DFT results

r2SCAN ΔSCF on HSE06 geometries run on SiO2 on Si(001) (model 2), Si atom (bonded to 3 O at 1.60 to 1.65 Å and 1 Si at 2.37 Å; bonded to the added O; 0.6 Å into the Si from the interface) at a regular Si-Si bond with added H and OH (charge 0; 0.6 Å into the Si from the interface) in a stack (remark: atoms' shifts narrowly missed their lab check; one small model of the interface; the frozen core made Si's shifts 12% too large in test molecules) finished: XPS binding-energy shift of Si 2p from the same atom's defect-free value = 0.65 eV
r2SCAN ΔSCF run on diamond cubic Si (space group Fd-3m), B on Si's site next to interstitial Ni, charge -1, atom: Si with 1 B at 2.14 Å, 1 Ni at 2.37 Å and 3 Si at 2.37 to 2.43 Å, 2.1 Å from the defect (remark: such values missed their lab check; one k-point can split like atoms by about 0.3 eV; the frozen core may make Si's shifts 10 to 20% too large) finished: Si 2p binding energy shift with respect to the pristine bulk = -0.23 eV, initial-state contribution to the Si 2p core-level shift relative to the perfect crystal = -0.23 eV, screening contribution to the Si 2p binding-energy shift with respect to the pristine crystal = 0.00 eV